Simulation summary

TiPd$_7$ in No. 139 ((100) biaxial strain, ε = +2.4%) was studied in EAM (force field), where its atomic volume equals 15.4 Å³/atom. CuAgAl$_2$Se$_4$ in No. 82 was studied in PBEsol, where its atomic volume equals 22.7 Å³/atom. MgCdZn3SSe4 in Cm was studied in CAM-B3LYP, where its Debye temperature derived from elastic moduli equals 277.5 K. Within PBEsol, ZrGeO$_4$ in No. 65 is found to have an electron effective mass m* of 0.37 m₀. Within r2SCAN, Y$_3$Al in No. 221 is found to have a DOS within ~0.2 eV of E$_F$ of 1.170 states/eV per atom, an avg. Fermi velocity v$_F$ of 3.154 10⁵ m/s, a direction-averaged Drude plasma frequency of 3.805 eV and a (ρλ)_avg over directions of 13.00 10⁻¹⁶ Ω m². Within MACE-MPA-0 (machine-learned potential), PtPdCuSn in I-4m2 (remark: without LO-TO splitting) is found to have a highest Γ-point phonon frequency of 169 1/cm. Y$_3$NO$_3$ in No. 166 was studied in PBEsol, where its directionally averaged long-wavelength refractive index equals 2.248 and its birefringence n$_∥$ − n$_⊥$ relative to the optic axis equals 0.087. TaPt$_3$Zn$_2$ in No. 123 (fixed VPt$_3$Zn$_2$ cell) was studied in r2SCAN (remark: without LO-TO splitting), where its highest Γ-point phonon frequency equals 235 1/cm. Within TM, HfAuGa in F-43m (+3% biaxial strain in the (001) plane) is found to have a strain energy of 17.40 meV per atom and a half-trace of the in-plane stress tensor (compression negative) of 4.922 GPa. Within optB88-vdW, GaAl2BSb4 in P3m1 (remark: doubtful: it includes the strain energy of another functional's geometry) is found to have an E$_{form}$ of 0.08 eV atom⁻¹. Within r2SCAN, InGa$_6$As$_7$ in No. 119 is found to have an electron effective mass m* of 0.04 m₀. Within LDA, Ag2Ga2SeSTe2 in C2 ((001) in-plane biaxial strain of -0.5%) is found to have an atomic volume of 25.1 Å³/atom.